DFT results

r2SCAN+rVV10 run on a free-standing (-111) film of 6 cation layers cut from monoclinic (P21/c) Hf0.5Zr0.5O2, Hf and Zr in alternate planes, bare, doped with 1 Mg for Hf and 1 O vacancy per 44 Å² cell, dopants in the middle layers (remark: not checked against measurements) finished: Mg dopant solution energy vs. rock-salt MgO taken in and monoclinic HfO2 expelled = 2.109 eV per Mg, absolute difference in vacuum-level step between the doped and undoped films = 0.16 eV